When a sulfur dopant on a carbon site paired with a vanadium dopant on a silicon site in 4H-SiC (4H polytype, charge +2, spin 1/2, on the quasi-cubic site of C and the quasi-cubic site of Si, about Cs symmetry, nucleus: Si with 4 C at 1.87 to 1.90 Å, 3.19 Å from the atom with the most spin, mean of 2 alike) is calculated with DD-PBE0 on HSE06 geometries (remark: the isotropic part lacks core polarization), the isotropic ²⁹Si hyperfine coupling a is -7.26 MHz and the axial ²⁹Si hyperfine coupling b (A∥ = a + 2b) is -0.57 MHz.